{"formula": "InCuY", "sg": "#189", "case": "r2SCAN-optimized geometry", "xc": "HSE06 + Boltzmann transport with a constant mean free path", "remark": "the same calculation in r2SCAN missed its lab check; so anisotropic that a polycrystal's value can lie far from the mean", "apparent carrier concentration from the magnitude of the mean Hall coefficient at 295 K [×10²² cm⁻³]": 0.969, "Hall mobility at 295 K normalized to a 1 nm mean free path [cm2/V·s]": 3.36}
{"formula": "Al2Mg", "sg": "#141", "case": "r2SCAN-optimized geometry", "xc": "r²SCAN + Boltzmann transport with a constant mean free path", "remark": "this method missed its lab check; the bands' parts of the mean Hall coefficient nearly cancel, so unequal scattering could change even its sign", "apparent carrier concentration from the magnitude of the mean Hall coefficient at 295 K [×10²² cm⁻³]": 36.5, "Hall mobility at 295 K normalized to a 1 nm mean free path [cm2/V·s]": 0.225}
{"formula": "α-AlTi3C2", "case": "r2SCAN-optimized geometry", "xc": "LAK + Boltzmann transport with a constant mean free path", "remark": "the same calculation in r2SCAN missed its lab check; so anisotropic that a polycrystal's value can lie far from the mean", "apparent carrier concentration from the magnitude of the mean Hall coefficient at 295 K [×10²² cm⁻³]": 2.18, "Hall mobility at 295 K normalized to a 1 nm mean free path [cm2/V·s]": 1.41}
{"formula": "CaIn", "sg": "I4/mmm", "case": "r2SCAN structure", "xc": "HSE06 + Boltzmann transport with a constant mean free path", "remark": "the same calculation in r2SCAN missed its lab check; so anisotropic that a polycrystal's value can lie far from the mean", "apparent carrier concentration from the magnitude of the mean Hall coefficient at 295 K [×10²² cm⁻³]": 1.71, "Hall mobility at 295 K normalized to a 1 nm mean free path [cm2/V·s]": 1.79}
{"formula": "CoZr6As2", "sg": "#189", "case": "r2SCAN-optimized geometry", "xc": "r²SCAN + Boltzmann transport with a constant mean free path", "remark": "this method missed its lab check; so anisotropic that a polycrystal's value can lie far from the mean", "apparent carrier concentration from the magnitude of the mean Hall coefficient at 295 K [×10²² cm⁻³]": 2.45, "Hall mobility at 295 K normalized to a 1 nm mean free path [cm2/V·s]": 1.64}
{"formula": "Ni6MgGe6", "sg": "#191", "case": "r2SCAN-optimized geometry", "xc": "HSE06 + Boltzmann transport with a constant mean free path", "remark": "the same calculation in r2SCAN missed its lab check; so anisotropic that a polycrystal's value can lie far from the mean", "apparent carrier concentration from the magnitude of the mean Hall coefficient at 295 K [×10²² cm⁻³]": 2.31, "Hall mobility at 295 K normalized to a 1 nm mean free path [cm2/V·s]": 2.05}
{"formula": "Cu4SrAs2", "sg": "#166", "case": "r2SCAN-optimized geometry", "xc": "r²SCAN + Boltzmann transport with a constant mean free path", "remark": "this method missed its lab check", "apparent carrier concentration from the magnitude of the mean Hall coefficient at 295 K [×10²² cm⁻³]": 1.11, "Hall mobility at 295 K normalized to a 1 nm mean free path [cm2/V·s]": 1.74}
{"formula": "Ni4La3Si4", "sg": "#71", "case": "r2SCAN-relaxed structure, a < b < c", "xc": "r²SCAN + Boltzmann transport with a constant mean free path", "remark": "this method missed its lab check", "apparent carrier concentration from the magnitude of the mean Hall coefficient at 295 K [×10²² cm⁻³]": 4.13, "Hall mobility at 295 K normalized to a 1 nm mean free path [cm2/V·s]": 0.957}
{"formula": "PbMgCa", "sg": "#62", "case": "r2SCAN cell and atomic positions, with c > a > b", "xc": "LAK + Boltzmann transport with a constant mean free path", "remark": "the same calculation in r2SCAN missed its lab check; its Fermi surface is small, so slight doping could change this greatly", "apparent carrier concentration from the magnitude of the mean Hall coefficient at 295 K [×10²² cm⁻³]": 1.85, "Hall mobility at 295 K normalized to a 1 nm mean free path [cm2/V·s]": 0.206}
{"formula": "Rh3Li", "sg": "#44", "case": "r2SCAN-relaxed structure, a < c < b", "xc": "PBEsol + Boltzmann transport with a constant mean free path", "remark": "the same calculation in r2SCAN missed its lab check; so anisotropic that a polycrystal's value can lie far from the mean", "apparent carrier concentration from the magnitude of the mean Hall coefficient at 295 K [×10²² cm⁻³]": 6.89, "Hall mobility at 295 K normalized to a 1 nm mean free path [cm2/V·s]": 1.39}
{"formula": "Y5Ge3C", "sg": "#193", "case": "r2SCAN-optimized geometry", "xc": "r²SCAN with spin–orbit coupling + Boltzmann transport with a constant mean free path", "remark": "the same calculation in r2SCAN missed its lab check; so anisotropic that a polycrystal's value can lie far from the mean", "apparent carrier concentration from the magnitude of the mean Hall coefficient at 295 K [×10²² cm⁻³]": 0.939, "Hall mobility at 295 K normalized to a 1 nm mean free path [cm2/V·s]": 2.10}
{"formula": "Cu4Y3Ge4", "sg": "#71", "case": "r2SCAN-relaxed structure, a < b < c", "xc": "r²SCAN + Boltzmann transport with a constant mean free path", "remark": "this method missed its lab check; so anisotropic that a polycrystal's value can lie far from the mean", "apparent carrier concentration from the magnitude of the mean Hall coefficient at 295 K [×10²² cm⁻³]": 0.727, "Hall mobility at 295 K normalized to a 1 nm mean free path [cm2/V·s]": 2.82}